CaN6 (Fddd) ((100) biaxial strain, ε = -1.2%) was studied in LDA, where its CBM effective mass equals 0.82 m_e.

OsS2Cl12 (C2/m) was studied in rVV10 (remark: doubtful: the result may have an error that comes from the set-up or the analysis), where its max. atomic spin moment ms equals 1.231 Bohr magnetons.

Within MACE-MPA-0 (machine-learned potential), Ca3Ag3As2Sb (P-62m) is found to have a bulk modulus K of 57 GPa.

Pb2CuO2ClBr (I4mm) was studied in MACE-MPA-0 (machine-learned potential), where its bulk modulus K equals 26 GPa.

Within GLLB-SC, akimotoite (MgSiO3) (R-3) is found to have a CBM effective mass of 0.45 m_e.

Within r²SCAN, keatite (SiO2) (P43212) (+2.4% shear strain between [001] and [110]) (remark: doubtful) is found to have a hole effective mass mh* harmonically averaged over directions of 3.313 m_e.

Within r²SCAN, ordered GaTa0.25Nb0.75O4 (C2) (uniaxially strained by -1.2% along [001]) is found to have a volume per atom of 11 Å3/atom.

Within rev-vdW-DF2, BiAsSe2Te (R-3m) (fixed BiSbSe2Te cell) is found to have a calculated minimum vertical band gap of 0.319 eV.

Pb7SSe4Te2 (R-3m) (uniaxially strained by +1.6% along [11-20], zero transverse strain) was studied in r²SCAN, where its mean nearest-neighbour (NN) spacing equals 3.096 Å, its distance from lead to the closest atom in its first coordination shell equals 3.018 Å and its longest Pb–X distance (X = first-shell neighbor) equals 3.256 Å.

Within HSE, ScBiO4 (Cmmm) (at 6 GPa) is found to have a volume per atom of 12 Å3/atom.

TaMo2S3Se3 (Cm) was studied in rev-vdW-DF2, where its DOS within ~0.2 eV of EF equals 0.378 states/eV per atom.

La3Zn4Si2 (P-62m) was studied in HSE (remark: without LO-TO splitting), where its highest-frequency Γ mode without LO–TO splitting equals 284 cm^-1.